{"compound": "clean GaN(0001̄)-(2×2) with Ga adatoms", "system": "reaction GaCl3(g) → GaCl2* + Cl* (dissociative adsorption; GaCl2 goes to the N rest atom and Cl to the Ga adatom) at an adatom and the nearest rest atom (bare Ga and bare N), surface supercell of 1.05 nm²", "method": "r2SCAN+rVV10", "Ga-N distance at the transition state (a bond that the reaction forms) [Å]": 1.82, "Cl-Ga distance at the transition state (a bond that the reaction forms) [Å]": 2.16, "Ga-Cl distance at the transition state (a bond that the reaction breaks) [Å]": 3.87, "lower bound on the transition state's imaginary frequency [cm-1]": 35}
{"compound": "clean AlN(000-1)-2×2 with Al adatoms", "system": "reaction Ga(C2H5)3(g) → Ga(C2H5)2* + C2H5* (dissociative adsorption; Ga(C2H5)2 goes to the N rest atom and C2H5 to the Al adatom) at an adatom and the nearest rest atom (bare Al and bare N), 1.00 nm² cell", "method": "r2SCAN+rVV10", "Ga-N distance at the transition state (a bond that the reaction forms) [Å]": 1.98, "C-Al distance at the transition state (a bond that the reaction forms) [Å]": 2.26, "Ga-C distance at the transition state (a bond that the reaction breaks) [Å]": 2.21, "lower bound on the transition state's imaginary frequency [cm-1]": 305}